First-principles data

Crystal  Symmetry  System  Functional  Remark  γ$_{surf}$ [J/m2]
Nb$_{2}$Si  I4/mcm, tetragonal  (101) surface plane, 9.8 Å film  DFT (PBEsol)  -  2.64
AgZnGaS3  Cm  (010) surface, 7.6 Å film  HSE06 hybrid DFT  -  0.34
Au4In2Sb  R-3m  (11-20) surface, 9.0 Å film  HSE06 hybrid DFT  doubtful: it includes the strain energy of another functional's geometry  0.47
ZnRh$_{2}$Ta  I4/mmm, tetragonal  (100) surface plane, 4.1 Å film  DFT (PBEsol)  -  2.44
Mg3ZnO4  Cm  (010) surface, 8.2 Å film  HISS  doubtful: it includes the strain energy of another functional's geometry  1.42
Sn$_{2}$La$_{2}$Sr  P4/mbm, tetragonal  (100) surface plane, 4.5 Å film  r2SCAN+SOC  -  0.91
PdPt$_{4}$Fe$_{5}$  P2/m, monoclinic  (110) surface plane, 9.2 Å film  EAM (force field)  -  2.64
Rh$_{3}$Sr$_{2}$Sb$_{4}$  Fmmm, orthorhombic  (001) surface plane, 6.6 Å film  MACE-MPA-0 (machine-learned potential)  -  0.24
Pd6SnTe2  I4mm  (100) surface, 6.0 Å film  MACE-MPA-0 (machine-learned potential)  -  0.87
ZnCd$_{4}$S$_{4}$Se  R3m, rhombohedral  (11-20) surface plane, 6.1 Å film  DFT-LDA  doubtful: it includes the strain energy of another functional's geometry  0.55
Rh$_{8}$W  I4/mmm, tetragonal  (110) surface plane, 11.4 Å film  HSE06 hybrid DFT  doubtful: it includes the strain energy of another functional's geometry  2.50
Zn$_{4}$Ru  I4/m, tetragonal  (110) surface plane, 13.2 Å film  HISS  doubtful: it includes the strain energy of another functional's geometry  1.04